Computed values

Calculations on TiW4 (I4/m, no. 87) with MACE-MPA-0 (machine-learned potential) yield an atomic volume of 16.1 Å^3/atom.